Calculated properties

At the Boltzmann equation in the hybrid HSE06 level, triclinic Gd2AsO5 (space group #2) (temperature: 300) shows an average phonon broadening relative to mode frequency at 300 K from the BTE with the HSE06 hybrid functional of 2.82 % and a HSE06 BTE fraction of phonon thermal conductivity arising from intermode tunneling at 300 K of 21.83 %.
At the r²SCAN+rVV10 level, tetragonal La2CdIn5 (space group #139) shows a modulus of elasticity in shear of 37 GPa and a Young's modulus of 92 GPa.
According to evGW0, orthorhombic ZnSnN2 (space group #33) has a calculated bandgap of 1.39 eV.
At the DFT (r2SCAN) level, the (001) surface of ZrNbSi (space group Pnma) shows a work function φ of 3.84 eV.
At the DFT (r2SCAN) level, the (11-2) surface of Zr2NbC (space group C2/m) shows a work function φ of 3.53 eV.
At the DFT (r2SCAN) level, hexagonal Co3N (space group #182) shows a total magnetic moment per atom of 0.00 μB/atom.
At the DFT (r2SCAN) level, tetragonal Cu2CdSiS4 (space group #121) (remark: without LO-TO splitting) shows a top zone-centre optical mode of 507 cm⁻¹.
According to phonons alone in r²SCAN, at 300 K, monoclinic Hf6C5 (space group #12) has an electron mean free path λ at 300 K (r2SCAN) of 12.7 nm.